First-principles data

When a surface Si atom (bonded to 3 Si, and to Cl of the adsorbate; 0.3 Å below the adsorbate-free surface's top heavy atom) beside the adsorbed product of the step HfCl4 → HfCl3* + Cl* on bare (100)-oriented silicon surface with asymmetric dimers in a primitive (2×2) pattern (adsorption density 0.85 nm⁻²) is calculated with r2SCAN+rVV10 (remark: the product may have lower forms), the shortest bond length Si-Si is 2.36 Å, the longest bond length Si-Si is 2.40 Å and the bond length Si-Cl (to the adsorbate) is 2.08 Å.